DFT results

At the r2SCAN level, SrCa3FePtO8 (#38) (remark: doubtful: the cell and its end members may not have kept one structure) shows a ΔE_mix vs. Cmmm Sr4FePtO8 and Cmmm Ca4FePtO8 of 8.945 meV/atom.